Simulation summary

SrPdSb in I41md, Na substituting for Sr (Na_Sr), site fraction 1/10 / r2SCAN+D3(BJ) / substitution energy 2.05 eV
ScCoCuSn in F-43m, Au substituting for Cu (Au_Cu), site fraction 1/8 / vdW-DF2 / substitution energy 0.02 eV
TiWNi2Si2 in P21/m, Al substituting for Ni (Al_Ni) (site 2 of 2), site fraction 1/8 / r2SCAN / substitution energy 1.01 eV
In6N2P3Sb in Pm, Si substituting for P (Si_P) (site 2 of 3), site fraction 1/6 / PBEsol / substitution energy 1.54 eV
Zr5Si3 in P-31m, Ge substituting for Si, 1 in 18 / r2SCAN / substitution energy -0.02 eV
Pt3Ag2 in P1, Mg substituting for Ag (Mg_Ag) (site 3 of 4), site fraction 1/12 / PBEsol / substitution energy -2.05 eV
Pb3Cd3S4Se2 in Cm, In substituting for Cd (In_Cd) (next to 4 S), site fraction 1/9 / r2SCAN+rVV10 / substitution energy 0.70 eV
TaNb2WS8 in Pmm2, O substituting for S (O_S) (next to 1 Nb and 2 Ta), site fraction 1/16 / HSE06+D3(BJ) (remark: doubtful: it includes the strain energy of another functional's geometry) / substitution energy -1.56 eV
Pd4CuIn in C2/m, Zn substituting for Pd (Zn_Pd) (next to 2 Cu, 3 In and 7 Pd), site fraction 1/24 / PBEsol / substitution energy -0.44 eV
MgZnSn in Cmc21, Li substituting for Zn, 1 in 8 / AM05 (remark: doubtful: it includes the strain energy of another functional's geometry) / substitution energy -0.60 eV
TiMoN2 in P63/mmc, Nb substituting for Mo, 1 in 8 / r2SCAN / substitution energy -1.65 eV
Hf2NbC3 in P-3m1, Ti substituting for Hf (Ti_Hf), site fraction 1/8 / TM / substitution energy 0.47 eV
CoPt6In in Pmmm, Pd substituting for Co (Pd_Co), site fraction 1/4 / MACE-MPA-0 (machine-learned potential) / substitution energy 0.06 eV
davemaoite (CaSiO3) in Pm-3m, Nb substituting for Ca (Nb_Ca), site fraction 1/8 / HSE06 (remark: doubtful: it includes the strain energy of another functional's geometry) / substitution energy 7.22 eV
Y5CuTe4 in I4/m, Au substituting for Cu (Au_Cu), site fraction 1/4 / HSE06 / substitution energy -1.50 eV
cubic GaSb, Si substituting for Sb (Si_Sb), site fraction 1/16 / LAK (remark: doubtful: it includes the strain energy of another functional's geometry) / substitution energy 0.95 eV